At the HSE06 level, an O dangling bond (backed by one Si) near the interface of SiO2 on Si(001) (model 4) (3.1 Å into the amorphous SiO2 from interface 2, Fermi level at the VBM of Si, against H2 molecules) (remark: one site in one model; not checked against measurements) shows a formation energy of the charge state -1 defect from the hydrogen-passivated site of 2.28 eV. According to HSE06, a Si_3≡Si• defect near the interface of the La-doped HfO₂/SiO₂/Si(001) stack (0.7 Å into the Si from interface 4, the lower (001) face of Si against SiO2, Fermi level at the VBM of Si, against H2 molecules) (remark: one site in one model; not checked against measurements) has a formation energy of the charge state +1 defect from the hydrogen-passivated site of 0.78 eV, a formation energy of the charge state 0 defect from the hydrogen-passivated site of 0.92 eV and a formation energy of the charge state -1 defect from the hydrogen-passivated site of 1.97 eV.